Calculated properties

Ba8Hf3Sb4O24 in I4/mmm was studied in r²SCAN, where its dNN(Sb–O) equals 1.90 angstrom, its dNN(Hf–O) equals 2.07 angstrom and its dNN(Ba–O) equals 2.76 angstrom.
ThRhGa in P-62m was studied in r²SCAN, where its V/N equals 20 Å^3/atom.